First-principles data

## non-crystalline In–Ga–Zn oxide with [In]:[Ga]:[Zn] = 2:2:1, O atom (bonded to 3 In and 1 Ga at 1.94 to 2.43 Å), pristine structure from quench run 1
r2SCAN with semicore states results
remark: such values missed their lab check; a learned potential made the glass
¹⁷O quadrupole coupling constant (C_Q): 3.31 MHz

## an isolated pair of neutral Mg and Ba atoms, lowest electronic state found, spin-unrestricted
scalar-relativistic LDA results
remark: unlike r2SCAN's
difference between the numbers of majority- and minority-spin electrons at 0.45 Å: 0.00
difference between the numbers of majority- and minority-spin electrons at 0.8 Å: 2
difference between the numbers of majority- and minority-spin electrons at 0.9 Å: 2
difference between the numbers of majority- and minority-spin electrons at 1 Å: 2
difference between the numbers of majority- and minority-spin electrons at 3.25 Å: 0.00

## Ru (Fm-3m), interstitial N at the intrinsic stacking fault on (111), relative to its lowest site in the bulk
r2SCAN (VASP) results
remark: not checked against measurements
E_seg (0.0 Å from the fault midplane, coordinated by 6 Ru): 2.092 eV
E_seg (2.3 Å from the fault midplane, coordinated by 6 Ru): 1.050 eV
E_seg (4.3 Å from the fault midplane, coordinated by 6 Ru): 0.112 eV

## reaction SiI2* → SiI* + I* on Si-terminated ZrSi2(021) (axes c < a < b)
optB88-vdW//rev-vdW-DF2 results
remark: not checked against measurements
reaction energy at infinite separation of the adsorbed species: -1.00 eV